Calculated properties

| Compound | Symmetry | Method | Computed Eg [eV] | measured |
|---|---|---|---|---|
| BaCu | P63/mmc | vdW-DF3-opt2 | 0.0 | - |
| La2SeS2 | P-3m1 | an optimally tuned hybrid with spin-orbit coupling | 3.4 | - |
| AgGaSnS4 | I-4 | HSE06 | 1.9 | - |
| C14 ZrAl2 | P63/mmc | revTPSS | 0.0 | band gap 0 eV (a metal, no gap) |
| Hg3Te2Br2 | I213 | HSE06 | 2.5 | band gap 2.7 eV (cubic) |
| ZnAlAsTe | R3m | HSE06+D3 | 2.1 | - |
| Ag3Hg2In3Te8 | P-4 | G0W0 with spin-orbit coupling | 0.4 | - |
| Al2Te2Se | Cc | HSE06 | 2.9 | - |
| Sr3Al2O6 | I4/mmm | PBE0 | 4.4 | Sr3Al2O6 (Pa-3): band gap 6.3 eV |
| BaAs2O6 | P-31m | r2SCAN | 4.2 | - |
| Pd4Al | P213 | r2SCAN | 0.0 | - |
| Fe4GaAl3 | Pmmm | r2SCAN | 0.0 | - |